| Compound | Symmetry | Functional | Remark | Mean electron mass [electron masses] |
|---|---|---|---|---|
| tantalum vanadium nitride Ta3V3N10 | #38 | TM | doubtful | 0.61 |
| lanthanum indium selenide LaInSe3 | #160 | r2SCAN+rVV10 | - | 0.21 |